{"compound": "third transition state in the aqueous oxidation of the Ge-Si bond of Ge(OH)F2-SiH3 (a cluster model of SiGe) by HO2⁻", "system": "3 further explicit waters, etchant at 1 mol/L, multistep oxidation; at this point: 2 Ge-O bonds form and O-O breaks", "method": "B3LYP-D4/C-PCM", "interatomic distance r(Ge-Si) for the bond to the departing group [angstrom]": 4.577, "imaginary frequency magnitude [cm^-1]": 446, "forming Ge–O bond distance [angstrom]": 2.315, "angle of the bond being formed to the leaving-group bond [degrees]": 21}
{"compound": "first transition state encountered when aqueous F⁻ breaks the Ge-Si bond of GeH2(SiH3)-SiH3 (a cluster representing SiGe)", "system": "1 further explicit water, etchant at 1 mol/L, direct path with no adduct; at this point: Ge-F forms, Ge-O forms and Ge-Si breaks", "method": "B3LYP-D4/C-PCM", "interatomic distance r(Ge-Si) for the bond to the departing group [angstrom]": 3.946, "imaginary frequency magnitude [cm^-1]": 77}
{"compound": "first intermediate in the aqueous oxidation of the Ge-Si bond of Ge(OH)F2-SiH3 (a cluster model of SiGe) by HO2⁻", "system": "3 further explicit waters, etchant at 1 mol/L, multistep oxidation; at this point: adduct", "method": "B3LYP-D4/C-PCM", "interatomic distance r(Ge-Si) for the bond to the departing group [angstrom]": 2.399}
{"compound": "first intermediate (INT1) of the Ge(OH)F2-SiH3 + HF2⁻ reaction in water (Ge–Si bond cleavage, cluster model of SiGe)", "system": "3 further explicit waters, etchant at 1 mol/L, associative path; at this point: adduct", "method": "B3LYP-D4/C-PCM", "interatomic distance r(Ge-Si) for the bond to the departing group [angstrom]": 2.390}
{"compound": "first transition state in the aqueous oxidation of the Ge-Si bond of GeH3-SiH3 (a cluster model of SiGe) by H2O2 with F⁻", "system": "3 further explicit waters, etchant at 1 mol/L, its parts already together, multistep oxidation; at this point: Si-F forms", "method": "B3LYP-D4/C-PCM", "interatomic distance r(Ge-Si) for the bond to the departing group [angstrom]": 2.452, "imaginary frequency magnitude [cm^-1]": 117}
{"compound": "transition state 3 of the Ge(SiH3)(OH)F-SiH3 + HF2⁻ reaction in water (Ge–Si scission pathway, cluster model of SiGe)", "system": "3 further explicit waters, etchant at 1 mol/L, associative path; at this point: 2 H transfers", "method": "B3LYP-D4/C-PCM", "interatomic distance r(Ge-Si) for the bond to the departing group [angstrom]": 4.182, "imaginary frequency magnitude [cm^-1]": 1019}
{"compound": "transition state 2 in the aqueous-phase scission of the Ge-Si bond of GeH2(OH)-SiH3, a cluster model of SiGe, by the OH⁻ anion accompanied by N(CH3)4⁺", "system": "3 further explicit waters, etchant at 1 mol/L, its parts already together, associative path; at this point: Ge-Si breaks", "method": "B3LYP-D4/C-PCM", "interatomic distance r(Ge-Si) for the bond to the departing group [angstrom]": 3.352, "imaginary frequency magnitude [cm^-1]": 66}